Interstitial Ar diffusion in cubic TaC (Fm-3m) (at rest Ar takes a site of C and pushes that atom out) was studied in r2SCAN meta-GGA (remark: not checked against measurements; the small cell strains the interstitial, raising its energy; the small cell strains the saddle, raising its energy; a lower path may have been missed), where its migration energy for three-dimensional diffusion excluding zero-point energy equals 3.53 eV and its ZPE-corrected migration barrier for 3D diffusion equals 3.53 eV.
Within r²SCAN+rVV10 on rescaled r²SCAN geometries, interstitial Br diffusion in cubic Ta (Im-3m) (remark: not checked against measurements) is found to have a migration energy for three-dimensional diffusion excluding zero-point energy of 0.71 eV and an energy barrier to diffusion in 3D with zero-point vibrational energy from r2SCAN of 0.69 eV.